Compound; Space group; Method; Lowest optical phonon at the zone centre (negative if imaginary) [cm⁻¹]
TaSiAs; P4/nmm, #129; r²SCAN; 93.15